First-principles data

1. hexagonal CoRu<sub>2</sub>(11-20) (space group P-6m2, No. 187), 6.6-Å-thick slab: HSEsol calculated VBM–CBM gap 0.0 eV
2. Ru9Ir (space group P-6m2): PBEsol Hill-averaged shear modulus G<sub>H</sub> 211.8 GPa, polycrystalline Young's modulus (Hill) 529.5 GPa, stiffness matrix element C11 632.8 GPa, stiffness matrix element C12 207.0 GPa, stiffness matrix element C13 196.7 GPa, stiffness matrix element C33 708.2 GPa